the BaRh2Si2 (110) surface (P2_1/c) was studied in r2SCAN meta-GGA (remark: on (110), next to Ba, Rh and Si), where its Ea(N2* dissociation, r2SCAN) equals 2.57 eV, its r2SCAN N2(g) dissociative chemisorption barrier equals 1.91 eV, its r2SCAN energy of N2 fragments coadsorbed on neighboring sites equals 0.19 eV and its DFT-r2SCAN transition-state energy for bond cleavage in N2 equals 1.907 eV.

The (100) surface of Y4GaSe3 (Pm-3m) was studied in r2SCAN meta-GGA (remark: on the Y2GaSe side of (100), next to Ga and Y), where its Ea(N2* dissociation, r2SCAN) equals 0.35 eV and its r2SCAN energy of N2 fragments coadsorbed on neighboring sites equals -2.15 eV.

The (01-12) surface of PtAu (R-3m) was studied in r2SCAN meta-GGA (remark: on (01−12), next to Au and Pt), where its Ea(N2* dissociation, r2SCAN) equals 4.79 eV, its r2SCAN N2(g) dissociative chemisorption barrier equals 4.43 eV, its r2SCAN energy of N2 fragments coadsorbed on neighboring sites equals 3.49 eV and its DFT-r2SCAN transition-state energy for bond cleavage in N2 equals 4.434 eV.

the La3ZnO (110) surface (Imma) was studied in r2SCAN meta-GGA (remark: on (110), next to La), where its Ea(N2* dissociation, r2SCAN) equals 0.89 eV and its DFT-r2SCAN transition-state energy for bond cleavage in N2 equals -2.217 eV.

the LaCu4Si2 (041) surface (Cmmm) was studied in r2SCAN meta-GGA (remark: on (041), next to La and Si), where its Ea(N2* dissociation, r2SCAN) equals 1.31 eV, its r2SCAN N2(g) dissociative chemisorption barrier equals 1.04 eV, its r2SCAN energy of N2 fragments coadsorbed on neighboring sites equals -0.62 eV and its DFT-r2SCAN transition-state energy for bond cleavage in N2 equals 1.045 eV.

the Cu4Al3 (010) surface (Pm) was studied in r2SCAN meta-GGA (remark: on the CuAl side of (010), next to Al and Cu), where its Ea(N2* dissociation, r2SCAN) equals 0.45 eV and its r2SCAN energy of N2 fragments coadsorbed on neighboring sites equals -0.92 eV.

Within r2SCAN meta-GGA, the CsCl-type VFe (110) surface (remark: on (110), next to Fe and V) is found to have an Ea(N2* dissociation, r2SCAN) of 0.47 eV, a r2SCAN energy of N2 fragments coadsorbed on neighboring sites of -1.70 eV and a DFT-r2SCAN transition-state energy for bond cleavage in N2 of -1.040 eV.

the Sc3GaC (100) surface (Pm-3m) was studied in r2SCAN meta-GGA (remark: on the Sc2C side of (100), next to Ga and Sc), where its Ea(N2* dissociation, r2SCAN) equals 0.42 eV and its r2SCAN energy of N2 fragments coadsorbed on neighboring sites equals -4.98 eV.